compound, space group, system, method, remark, calculated electronic band gap [eV], expt.
sodium indium chloride (NaIn2Cl3), C2/m, -, r2SCANh, -, 2.20, -
gold gallium telluride (AuGaTe2), I-42d, -, r²SCAN, -, 0.00, -
strontium iodide (SrI2), R-3m, -, HSE06, -, 4.63, -
barium lanthanum hafnium oxide (BaLaHf2O5), P4/mmm, -, WC, -, 0.00, -
ScPd4InGa2 intermetallic, P4/mmm, -, HSE06, -, 0.00, -
Fe2Co3Pd, P4mm, on the lattice of Fe2Co3Ni, BLYP, -, 0.00, -
MgZrN2, R-3m, -3% biaxial strain in the (0001) plane, HSE06, -, 1.71, -
TiTaHfAl5 intermetallic, P4/mmm, -, HSE06, -, 0.00, -
Ta2VCN2, Pm, -, HSE06, -, 0.00, -
Hf2PdAu3, P4mm, -, HISS, -, 0.00, -
Y2SiMoO8, I-4, +2.4% biaxial strain in the (001) plane, HISS+SOC, -, 4.32, -
Fr3AtI2Br3Cl3, Cm, -, HSEsol, -, 2.92, -
RhSn2 intermetallic, I4/mcm, +2% biaxial (001) strain at constant perpendicular cell length, HSE06, -, 0.00, "unstrained RhSn2 (C16, I4/mcm): band gap 0 eV (a metal, no gap)"
ordered KAlSe1.5Te0.5, C2, -, HSE06, -, 3.52, -
ordered FrBa0.5Sr0.5F3, Fm-3m, -2% equibiaxial strain in (111), HSE06, doubtful: the cell may not be fully relaxed, 7.42, -
NaCl-type MgTe, -, +1.5% equibiaxial strain in (001), GLLB-SC, -, 1.63, "unstrained MgTe (zincblende, F-43m): band gap 3.4 eV (direct, low temperature)"